DFT results

formula; symmetry; method; lattice constant a [Å]; lattice constant c [Å]; experiment
tetragonal BaCd11; I41/amd; DFT (r2SCAN); 12.06; 7.795; a = 12.02, c = 7.74 Å (BaCd11 type, X-ray diffraction)